DFT results

Formula	Symmetry	Functional	Formation energy from the elements [eV/atom]
CsBaIrH6	F-43m, #216	DFT (PBEsol)	-0.5
In7P2As2Sb3	R3m, #160	r2SCAN meta-GGA	-0.3